At the scalar-relativistic LDA level, an isolated pair of neutral Se and Ba atoms (lowest electronic state found, head-on collision, by centre-of-mass energy) (remark: not checked against measurements) shows a distance of closest approach at 1000 eV of 0.682 Å and a distance of closest approach at 3000 eV of 0.4796 Å.
According to scalar-relativistic ωB97M-V, a neutral As atom interacting with a neutral Sn atom in vacuum (lowest-lying state found, central collision (b = 0), energy in the centre-of-mass frame) (remark: not checked against measurements) has a distance of closest approach at 1000 eV of 0.656 Å and a distance of closest approach at 3000 eV of 0.4663 Å.
According to scalar-relativistic PBE0, a neutral Mg atom interacting with a neutral Ta atom in vacuum (lowest-lying state found, central collision (b = 0), energy in the centre-of-mass frame) (remark: not checked against measurements) has a distance of closest approach at 300 eV of 0.759 Å, a distance of closest approach at 1000 eV of 0.538 Å and a distance of closest approach at 3000 eV of 0.3711 Å.
At the scalar-relativistic LDA level, a neutral Kr atom interacting with a neutral Ag atom in vacuum (lowest-lying state found, central collision (b = 0), energy in the centre-of-mass frame) (remark: not checked against measurements) shows a distance of closest approach at 1 eV of 2.167 Å, a distance of closest approach at 3 eV of 1.946 Å, a distance of closest approach at 10 eV of 1.679 Å, a distance of closest approach at 30 eV of 1.423 Å, a distance of closest approach at 100 eV of 1.142 Å and a distance of closest approach at 300 eV of 0.908 Å.